DFT results

DD-PBE0 on HSE06 geometries run on monoclinic hafnium oxide (space group P21/c), Sr_{Hf}-Li_{i} associate, charge 0, spin 1/2, about C1 symmetry, nucleus: Li with 4 O at 1.83 to 2.01 Å and 3 Hf at 2.57 to 2.76 Å, part of the defect, 2.79 Å from the atom with the most spin (remark: this charge is never the stable one) finished: isotropic ⁷Li hyperfine coupling a = -1.80 MHz, axial ⁷Li hyperfine coupling b (A∥ = a + 2b) = 1.63 MHz, quadrupole coupling eQVzz/h of ⁷Li = -0.25 MHz, net spin on the atom (in its Voronoi cell) = -0.004 electrons
PBEsol on HSE06 geometries run on wurtzite aluminum nitride, Ga_{Al}-Li_{Al} associate, charge +1, spin 3/2, about Cs symmetry, nucleus: Li with 4 N at 2.01 to 2.10 Å, part of the defect, 2.09 Å from the atom with the most spin finished: isotropic ⁷Li hyperfine coupling a = -5.88 MHz, axial ⁷Li hyperfine coupling b (A∥ = a + 2b) = -0.62 MHz, quadrupole coupling eQVzz/h of ⁷Li = 0.04 MHz, net spin on the atom (in its Voronoi cell) = 0.102 electrons